DFT results

m-WO3(001)-supported Cu_6 cluster (bare support), unreacted with the surface | HSE06+D3(BJ)//r²SCAN+rVV10 (remark: the same calculation in r2SCAN+rVV10 missed its lab check; the program warned about an electronic state; the flat form isn't level) | E(heaped or upright) − E(flat-lying) -0.85 eV
adsorbed Ni 4-mer on clean rutile-type TiO2(110), unreacted with the surface | rev-vdW-DF2 (remark: the same calculation in r2SCAN+rVV10 missed its lab check; depends on the slab's thickness) | E(heaped or upright) − E(flat-lying) -0.35 eV
Ni_4 cluster on α-cristobalite SiO2(101) (2.4 OSiMe3/nm², 2.4 OH/nm²), unreacted with the surface | r²SCAN+rVV10 (remark: this method missed its lab check; may include a change of the surface itself; an atom lies within the surface; rests on an intact structure that is metastable against reacting with the surface; the flat form isn't level) | E(heaped or upright) − E(flat-lying) -0.48 eV
cluster of 5 Zn atoms on graphene, unreacted with the surface | rev-vdW-DF2 (remark: the same calculation in r2SCAN+rVV10 missed its lab check; a larger cell may hold a lower, longer shape) | E(heaped or upright) − E(flat-lying) -0.29 eV
adsorbed Re cluster of size n = 2 on an isolated MoS2 monolayer with a 1/16 fraction of S vacancies in its top S plane, unreacted with the surface | r²SCAN+rVV10 (remark: this method missed its lab check; only one of the forms has an atom in the vacancy; rests on an intact structure that is metastable against reacting with the surface; the flat form isn't level) | E(heaped or upright) − E(flat-lying) 2.87 eV
a 5-atom Mg cluster on Pt(111), unreacted with the surface | RPBE (remark: the same calculation in r2SCAN+rVV10 missed its lab check) | E(heaped or upright) − E(flat-lying) 1.20 eV
Pd_6/TaC(100) (clean surface), unreacted with the surface | r²SCAN+rVV10 (remark: this method missed its lab check) | E(heaped or upright) − E(flat-lying) 0.21 eV
a 6-atom Fe cluster on bare NiAl(110), unreacted with the surface | RPBE (remark: the same calculation in r2SCAN+rVV10 missed its lab check) | E(heaped or upright) − E(flat-lying) -0.33 eV
4-atom Sn cluster on Ru(0001) covered by a full monolayer of H in fcc hollow sites, unreacted with the surface | RPBE (remark: the same calculation in r2SCAN+rVV10 missed its lab check; the heaped form may be barely stable, or a saddle) | E(heaped or upright) − E(flat-lying) 1.45 eV
Fe_6/β-Si3N4(10-10) with surface NH2 and NH densities of 4.5 and 4.5 nm⁻², respectively, unreacted with the surface | GGA-PBEsol (remark: the same calculation in r2SCAN+rVV10 missed its lab check; the flat form isn't level) | E(heaped or upright) − E(flat-lying) -3.05 eV
6-atom Mg cluster on CH3-terminated Si(111), with one CH3 per top-layer Si atom, unreacted with the surface | rev-vdW-DF2 (remark: the same calculation in r2SCAN+rVV10 missed its lab check; a larger cell may hold a lower, longer shape; the heaped form may be barely stable, or a saddle) | E(heaped or upright) − E(flat-lying) -0.18 eV
Re_4/RuAl(110) (clean surface), unreacted with the surface | r²SCAN+rVV10 (remark: this method missed its lab check; the slab's magnetism may be an artefact) | E(heaped or upright) − E(flat-lying) 1.92 eV
supported Sb_5 on the bare CoSi2(111) surface terminated by the Si-Co-Si trilayer, unreacted with the surface | RPBE (remark: the same calculation in r2SCAN+rVV10 missed its lab check) | E(heaped or upright) − E(flat-lying) 0.25 eV
a 5-atom Nb cluster on bare TiC(100), unreacted with the surface | GGA-PBEsol (remark: the same calculation in r2SCAN+rVV10 missed its lab check) | E(heaped or upright) − E(flat-lying) 0.58 eV
a 5-atom Re cluster on monolayer MoSe2, unreacted with the surface | rev-vdW-DF2 (remark: the same calculation in r2SCAN+rVV10 missed its lab check) | E(heaped or upright) − E(flat-lying) -1.81 eV
a 6-atom Ni cluster on bare wurtzite ZnO(10-10), unreacted with the surface | GGA-PBEsol (remark: the same calculation in r2SCAN+rVV10 missed its lab check) | E(heaped or upright) − E(flat-lying) -0.18 eV
cluster of 5 Pt atoms on W(110) precovered with 0.5 ML of O at threefold sites in a (2×1) pattern, unreacted with the surface | r²SCAN+rVV10 (remark: this method missed its lab check; a larger cell may hold a lower, longer shape; rests on an intact structure that is metastable against reacting with the surface; the flat form may be barely stable, or a saddle; the flat form isn't level) | E(heaped or upright) − E(flat-lying) 0.44 eV
cluster of 6 Nb atoms on a WS2 monolayer, unreacted with the surface | HSE06+D3(BJ)//r²SCAN+rVV10 (remark: the same calculation in r2SCAN+rVV10 missed its lab check) | E(heaped or upright) − E(flat-lying) -2.60 eV
Sb_6/RuO2(110) (clean surface), unreacted with the surface | RPBE (remark: the same calculation in r2SCAN+rVV10 missed its lab check; a larger cell may hold a lower, longer shape; the slab's magnetism may be an artefact) | E(heaped or upright) − E(flat-lying) 0.60 eV
cluster of 5 Mg atoms on a single layer of 1T-HfS2, unreacted with the surface | GGA-PBEsol (remark: the same calculation in r2SCAN+rVV10 missed its lab check; the flat form isn't level) | E(heaped or upright) − E(flat-lying) -0.37 eV
Co_3 supported on adsorbate-free hexagonal-phase La2O3(0001), unreacted with the surface | r²SCAN+rVV10 (remark: this method missed its lab check) | E(heaped or upright) − E(flat-lying) 0.88 eV
3-atom In cluster on bare β-Mo2N(001), unreacted with the surface | RPBE (remark: the same calculation in r2SCAN+rVV10 missed its lab check) | E(heaped or upright) − E(flat-lying) 0.40 eV